compound	space group	method	bulk modulus B0 [GPa]
La4Ga4O4Se3S5	Pm	DFT-PBEsol	81
Ag3In2Ge	P6/mmm	MACE-MPA-0 (machine-learned potential)	51
Ni9Fe2Sn	Immm	PET-OMat-S (machine-learned potential)	175
ScCd2	P6/mmm	DFT (LDA)	82